Formula; Symmetry; Functional; Density [g/cm³]; Mean distance to the nearest neighbour [Å]; Lattice constant a [Å]; Lattice constant c [Å]; Mean distance from the P site to its 3 nearest neighbours [Å]
trigonal RaMgPH; P3m1, #156; HSE; 5.176; 2.267; 4.461; 5.255; 2.606